When the short-circuited Mo(110)/Pca2_1-Hf0.5Zr0.5O2(001)/Mo(110) heterostructure (8 cation planes thick, ordered alloy, bcc Mo strained to fit the film, abrupt single-domain model, polarization counted from cubic fluorite, with Pt in place of the metal of the electrode's first plane at its top interface, polarized toward the top interface) is calculated with r²SCAN+rVV10 (remark: not checked against measurements; an electrode reconstructed), the E_z in the film (+z along the out-of-plane polarization) is 7.9 MV/cm. When the short-circuited Mo(110)/Pca2_1-HfO2(001)/Mo(110) heterostructure (8 cation planes thick, bcc Mo strained to fit the film, abrupt single-domain model, polarization counted from cubic fluorite, with 1/2 O removed for each outermost cation at its top interface, polarized away from the top interface) is calculated with RPBE on r²SCAN+rVV10 geometries (remark: not checked against measurements), the E_z in the film (+z along the out-of-plane polarization) is 4.3 MV/cm. We ran LDA on r²SCAN+rVV10 geometries on the Pt(111)/wz-Al0.67Sc0.33N(0001)/Pt(111) heterostructure under short-circuit conditions (8 cation planes thick, ordered alloy with zigzag chains of the rarer cation, fcc Pt strained to fit the film, abrupt single-domain model, with Hf in place of all the outermost cations at its top interface, polarized toward the top interface) (remark: not checked against measurements) and found that its E_z in the film (+z along the out-of-plane polarization) is -3.1 MV/cm. When a shorted capacitor of polar (Pca21) Hf0.5Zr0.5O2 (001) between Ti-ended TiN(111) electrodes (8 cation planes thick, ordered alloy, rock-salt TiN strained to fit the film, abrupt single-domain model, polarization counted from cubic fluorite, with 1/2 H added for each outermost cation at its top interface, polarized away from the top interface) is calculated with LDA on r²SCAN+rVV10 geometries (remark: not checked against measurements; the film became distorted at an interface), the E_z in the film (+z along the out-of-plane polarization) is -3.0 MV/cm. We ran LDA on r²SCAN+rVV10 geometries on a polar orthorhombic Hf0.5Zr0.5O2(001) thin film (space group Pca2_1) with silicon-terminated CoSi2(001) top and bottom electrodes shorted together (8 cation planes thick, ordered alloy, fluorite-type CoSi2 strained to fit the film, abrupt single-domain model, polarization counted from cubic fluorite, with 1/2 O removed and 1/2 N added for each outermost cation at its top interface, polarized toward the top interface) (remark: not checked against measurements; the electrode is strained by up to 5.1%) and found that its E_z in the film (+z along the out-of-plane polarization) is 2.5 MV/cm. We ran r²SCAN+rVV10 on the short-circuited Ru(0001)/Pca2_1-HfO2(111)/Ru(0001) heterostructure (6 cation planes thick, hcp Ru strained to fit the film, abrupt single-domain model, polarization counted from cubic fluorite, with 1/2 N added for each outermost cation at its top interface, polarized toward the top interface) (remark: not checked against measurements) and found that its E_z in the film (+z along the out-of-plane polarization) is 2.3 MV/cm. When a shorted capacitor of monoclinic (P21/c) HfO2 (001) between RuAl(110) electrodes (8 cation planes thick, clamped to the polar phase's lattice, twofold axis a along the polar phase's long axis, CsCl-type RuAl strained to fit the film, abrupt single-domain model) is calculated with LDA on r²SCAN+rVV10 geometries (remark: not checked against measurements), the magnitude of the film's internal electric field along the surface normal is 0.3 MV/cm. When the short-circuited Ru(0001)/Pca2_1-Hf0.5Zr0.5O2(111)/Ru(0001) heterostructure (6 cation planes thick, ordered alloy, hcp Ru strained to fit the film, abrupt single-domain model, polarization counted from cubic fluorite, with V in place of all the outermost cations and 1/2 O added for each outermost cation at its top interface, polarized away from the top interface) is calculated with LDA on r²SCAN+rVV10 geometries (remark: not checked against measurements; sensitive to spin), the E_z in the film (+z along the out-of-plane polarization) is -0.3 MV/cm. We ran r²SCAN+rVV10 on a (0001) slab of GaN in the wurtzite structure between the LaO faces of shorted LaNiO3(001) electrodes (8 cation planes thick, cubic perovskite LaNiO3 strained to fit the film, single domain) (remark: not checked against measurements; an electrode reconstructed; an interface reacted) and found that its E_z in the film (+z along the out-of-plane polarization) is -5.1 MV/cm. We ran self-consistent HSE06 on r²SCAN+rVV10 geometries on a shorted metal-ferroelectric-metal structure of Pca2_1 ZrO2(001) with W-terminated WN(0001) as top and bottom electrodes (8 cation planes thick, NiAs-type WN strained to fit the film, abrupt single-domain model, polarization counted from cubic fluorite) (remark: not checked against measurements; the electrode is strained by up to 6.8%; a hybrid is unreliable in the metal) and found that its E_z in the film (+z along the out-of-plane polarization) is 1.3 MV/cm. We ran PBEsol on r²SCAN+rVV10 geometries on a shorted capacitor of polar (Pca21) Hf0.5Zr0.5O2 (001) between RuAl(110) electrodes (8 cation planes thick, ordered alloy, CsCl-type RuAl strained to fit the film, abrupt single-domain model, polarization counted from cubic fluorite, with 1/2 N added for each outermost cation at its top interface, polarized away from the top interface) (remark: not checked against measurements) and found that its E_z in the film (+z along the out-of-plane polarization) is -0.4 MV/cm. We ran LDA on r²SCAN+rVV10 geometries on a wurtzite-type ZnO(0001) capacitor with O-terminated IrO2(101) electrodes at zero bias (8 cation planes thick, rutile IrO2 strained to fit the film, abrupt single-domain model) (remark: not checked against measurements; sensitive to spin; a band edge is near the Fermi level in r2SCAN+rVV10, so carriers may spill into the film) and found that its E_z in the film (+z along the out-of-plane polarization) is -3.4 MV/cm. We ran LDA on r²SCAN+rVV10 geometries on a wurtzite Ga0.67Sc0.33N(0001) capacitor with B-terminated TiB2(0001) electrodes under short-circuit boundary conditions (8 cation planes thick, ordered alloy with zigzag chains of the rarer cation, AlB2-type TiB2 strained to fit the film, single domain) (remark: not checked against measurements; the electrode is strained by up to 5.3%; an electrode reconstructed; an interface reacted) and found that its E_z in the film (+z along the out-of-plane polarization) is 4.7 MV/cm. When a shorted metal-ferroelectric-metal structure of Pca2_1 Hf0.5Zr0.5O2(001) with O-terminated IrO2(100) as top and bottom electrodes (8 cation planes thick, ordered alloy, rutile IrO2 strained to fit the film, abrupt single-domain model, polarization counted from cubic fluorite, with 1/2 O added and 1/2 H added for each outermost cation at its top interface, polarized away from the top interface) is calculated with LDA on r²SCAN+rVV10 geometries (remark: not checked against measurements), the E_z in the film (+z along the out-of-plane polarization) is -11.4 MV/cm. We ran r²SCAN+rVV10 on the short-circuited W(110)/Pca2_1-Hf0.5Zr0.5O2(001)/W(110) heterostructure (8 cation planes thick, ordered alloy, bcc W strained to fit the film, single domain, polarization counted from cubic fluorite, with Sn in place of all the outermost cations at its top interface, polarized toward the top interface) (remark: not checked against measurements; an interface reacted) and found that its E_z in the film (+z along the out-of-plane polarization) is 3.4 MV/cm.